Computed values

Task: estimate the HSE06+D3 result for AlBr2SbZn [C2221].
Answer: calculated least direct gap 2.05 eV and density 4.31 g/cm³

Task: estimate the r²SCAN result for AgO4VZn [I-4].
Answer: volume 15 Å³ per atom